Simulation summary

Task: estimate the r2SCAN+rVV10 with HSE06 band edges result for Ca3SiO (110) with a xenon (111) overlayer.
Answer: valence band discontinuity ΔE_v (positive if higher in the film) -6.03 eV and conduction band discontinuity ΔE_c (positive if higher in the film) 0.38 eV

Q: What does r2SCAN+rVV10 with HSE06 band edges give for calcium orthogermanate (100) with a bismuth oxyselenide (112) overlayer?
A: The valence band discontinuity ΔE_v (positive if higher in the film) is 1.97 eV.

Task: estimate the r2SCAN+rVV10 with HSE06 band edges result for C2/c Ta2O5(100) on R-3m RbYS2(10-14).
Answer: valence band discontinuity ΔE_v (positive if higher in the film) -2.60 eV and conduction band discontinuity ΔE_c (positive if higher in the film) -1.14 eV

Task: estimate the r2SCAN+rVV10 with HSE06 band edges result for Pm-3m Mg3NF3(100) on Pm-3m CsHgF3(100).
Answer: valence band discontinuity ΔE_v (positive if higher in the film) 1.34 eV and conduction band discontinuity ΔE_c (positive if higher in the film) 4.49 eV

Q: What does r2SCAN+rVV10 with HSE06 band edges give for cubic lead titanate (100) with a barium calcium tungstate (110) overlayer?
A: The valence band discontinuity ΔE_v (positive if higher in the film) is -0.95 eV and the conduction band discontinuity ΔE_c (positive if higher in the film) is 0.59 eV.

Q: What does r2SCAN+rVV10 with HSE06 band edges give for magnesium antimonate (100) with a silver indium telluride (001) overlayer?
A: The valence band discontinuity ΔE_v (positive if higher in the film) is 2.99 eV and the conduction band discontinuity ΔE_c (positive if higher in the film) is 0.51 eV.

Q: What does r2SCAN+rVV10 with HSE06 band edges give for CaZnF4 (101) with a strontium pyroborate (100) overlayer?
A: The valence band discontinuity ΔE_v (positive if higher in the film) is 2.63 eV and the conduction band discontinuity ΔE_c (positive if higher in the film) is 0.97 eV.

Task: estimate the r2SCAN+rVV10 with HSE06 band edges result for SrCaSi (001) with a silicon disulfide (100) overlayer.
Answer: valence band discontinuity ΔE_v (positive if higher in the film) -3.01 eV and conduction band discontinuity ΔE_c (positive if higher in the film) 0.02 eV

Q: What does r2SCAN+rVV10 with HSE06 band edges give for AgLaOS (102) with a silica (100) (P4_12_12) overlayer?
A: The valence band discontinuity ΔE_v (positive if higher in the film) is -2.89 eV and the conduction band discontinuity ΔE_c (positive if higher in the film) is 2.27 eV.

Q: What does r2SCAN+rVV10 with HSE06 band edges give for zirconium diselenide (0001) with a SmSI (0001) overlayer (remark: 4f levels left out)?
A: The valence band discontinuity ΔE_v (positive if higher in the film) is -0.58 eV and the conduction band discontinuity ΔE_c (positive if higher in the film) is 1.75 eV.

Task: estimate the r2SCAN+rVV10 with HSE06 band edges result for Cmc21 BaMgF4(010) on R3m MoS2(0001).
Answer: valence band discontinuity ΔE_v (positive if higher in the film) -4.25 eV and conduction band discontinuity ΔE_c (positive if higher in the film) 3.80 eV

Task: estimate the r2SCAN+rVV10 with HSE06 band edges result for F-43m YNiSb(110) on F-43m GaN(110).
Answer: valence band discontinuity ΔE_v (positive if higher in the film) 2.00 eV and conduction band discontinuity ΔE_c (positive if higher in the film) -0.61 eV